Simulation summary

Formula & Symmetry & Functional & Result \\
\hline
Ru2WO6 & Pmn2_1, no. 31 & r²SCAN+U & magnetic moment 0.00 Bohr magnetons per atom \\
Ti2CO2 & P2_1/m, no. 11 & r²SCAN+rVV10 & magnetic moment 0.00 Bohr magnetons per atom \\
Sr2Zn2SiN4 & P-1, no. 2 & r2SCAN & density ρ 4.76 g/cm³; energy relative to competing phases 143 meV per atom; atomisation energy per atom 4.09 eV/atom \\
CaNb6Ga & Cmcm & r2SCAN & density ρ 6.75 g/cm³; energy relative to competing phases 43 meV per atom; atomisation energy per atom 5.54 eV/atom; DOS at the Fermi level 1.19 per eV per atom \\